Computed values

We ran optB88-vdW on PbNi$_{9}$Fe$_{2}$ (#123) (on the lattice of Fe2Ni9Ge) and found that its net spin moment is 0.8 μ_B/atom.

Experimentally, Cu3SbSe4 (I-42m) has a band gap of 0.31 eV (300 K, reported gaps scatter widely, probably defects, absorption). We ran BLYP on Cu3SbSe4 (I-42m) and found that its calculated bandgap energy is 0.0 eV.